Computed values

| formula | space group | case | theory | remark | result |
|---|---|---|---|---|---|
| tetragonal ordered PbZr0.25Ti0.75O3 | I4mm | p-type carriers | HSE06+SOC | - | Seebeck coefficient α for a doping density of 1e+18/cm³ at 900 K 633 μV K⁻¹; Seebeck coefficient α for a doping density of 1e+19/cm³ at 900 K 435 μV K⁻¹; Seebeck coefficient α for a doping density of 1e+20/cm³ at 900 K 242 μV K⁻¹; Seebeck coefficient α for a doping density of 1e+21/cm³ at 900 K 88 μV K⁻¹ |
| Cu2ZnSiSe2S2 | Fmm2 | electrons | r2SCAN+SOC | - | Seebeck coefficient α for a doping density of 1e+18/cm³ at 900 K -463 μV K⁻¹; Seebeck coefficient α for a doping density of 1e+19/cm³ at 900 K -276 μV K⁻¹; Seebeck coefficient α for a doping density of 1e+20/cm³ at 900 K -153 μV K⁻¹ |
| triclinic Li3VO4·8H2O | P1 | conduction electrons | HSE06+SOC | The electrons are so heavy that they may hop rather than move in bands, which the calculation assumes | Seebeck coefficient α for a doping density of 1e+18/cm³ at 900 K -828 μV K⁻¹; Seebeck coefficient α for a doping density of 1e+19/cm³ at 900 K -630 μV K⁻¹; Seebeck coefficient α for a doping density of 1e+20/cm³ at 900 K -431 μV K⁻¹; Seebeck coefficient α for a doping density of 1e+21/cm³ at 900 K -227 μV K⁻¹ |
| monoclinic Ti9SnO20 | C2/m | p-type carriers | r2SCAN+SOC | - | Seebeck coefficient α for a doping density of 1e+18/cm³ at 900 K 710 μV K⁻¹; Seebeck coefficient α for a doping density of 1e+19/cm³ at 900 K 512 μV K⁻¹; Seebeck coefficient α for a doping density of 1e+20/cm³ at 900 K 315 μV K⁻¹; Seebeck coefficient α for a doping density of 1e+21/cm³ at 900 K 128 μV K⁻¹ |
| cubic Ag3PS4 (silver thiophosphate) | P-43n | p-type carriers | HSE06+SOC | - | Seebeck coefficient α for a doping density of 1e+18/cm³ at 900 K 753 μV K⁻¹; Seebeck coefficient α for a doping density of 1e+19/cm³ at 900 K 554 μV K⁻¹; Seebeck coefficient α for a doping density of 1e+20/cm³ at 900 K 357 μV K⁻¹; Seebeck coefficient α for a doping density of 1e+21/cm³ at 900 K 165 μV K⁻¹ |
| orthorhombic PtP2O6 | Pmna | p-type carriers | HSE06+SOC | The holes are so heavy that they may hop rather than move in bands, which the calculation assumes | Seebeck coefficient α for a doping density of 1e+18/cm³ at 900 K 828 μV K⁻¹; Seebeck coefficient α for a doping density of 1e+19/cm³ at 900 K 630 μV K⁻¹; Seebeck coefficient α for a doping density of 1e+20/cm³ at 900 K 431 μV K⁻¹; Seebeck coefficient α for a doping density of 1e+21/cm³ at 900 K 231 μV K⁻¹ |
| LiBaSb | P63/mmc | holes | r2SCAN+SOC | The undoped crystal's own electrons and holes change the coefficient by 10 μV/K or more up to 10¹⁸ per cm³ at 900 K, and the second set's often at heavier doping and lower temperature too. Those values hang on the gap, and on giving electrons and holes the same relaxation time. r2SCAN usually makes a gap too narrow. HSE06 gives these bands a gap of 1.04 eV | Seebeck coefficient α for a doping density of 1e+18/cm³ at 900 K 436 μV K⁻¹; Seebeck coefficient α for a doping density of 1e+19/cm³ at 900 K 363 μV K⁻¹; Seebeck coefficient α for a doping density of 1e+20/cm³ at 900 K 182 μV K⁻¹; Seebeck coefficient α for a doping density of 1e+21/cm³ at 900 K 63 μV K⁻¹ |
| Ca4TiN4 | P-1 | electrons | HSE06+SOC | - | Seebeck coefficient α for a doping density of 1e+18/cm³ at 900 K -562 μV K⁻¹; Seebeck coefficient α for a doping density of 1e+19/cm³ at 900 K -365 μV K⁻¹; Seebeck coefficient α for a doping density of 1e+20/cm³ at 900 K -181 μV K⁻¹; Seebeck coefficient α for a doping density of 1e+21/cm³ at 900 K -67 μV K⁻¹ |